| crystal | case | method | remark | Gibbs free energy of the product complex relative to the separated reactants at 25 °C [kJ/mol] |
|---|---|---|---|---|
| cleavage of the Si–N bond in the silicon nitride model cluster Si(NHSiH3)(NH2)2-NHSiH3 by aqueous OH⁻ in the presence of N(CH3)4⁺ | with 3 extra water molecules treated explicitly, 1 mol L⁻¹ preassembled etchant, via an associative pathway | LC-ωPBE-D3(BJ)/SMD//B3LYP-D4 | this method missed its lab check | -26.2 |